Simulation summary

| compound | symmetry | case | theory | remark | substitutional energy [eV] |
|---|---|---|---|---|---|
| La2Sb | #139 | lead dopant on an antimony site (Pb_Sb), sublattice concentration 1/10 | r2SCAN meta-GGA | doubtful: it includes the strain energy of another functional's geometry | 1.26 |
| Al6C3N2 | #166 | chlorine dopant on a nitrogen site (Cl_N), sublattice concentration 1/6 | SevenNet-l3i5 (machine-learned potential) | - | 1.92 |
| Rb4HCl3 | #123 | selenium dopant on a chlorine site (Se_Cl) (site 1 of 2), sublattice concentration 1/12 | PBE+D3(BJ) | doubtful: it includes the strain energy of another functional's geometry | 3.48 |
| HfNbC2 | #123 | tantalum dopant on a hafnium site (Ta_Hf), sublattice concentration 1/8 | r2SCAN meta-GGA | - | 0.85 |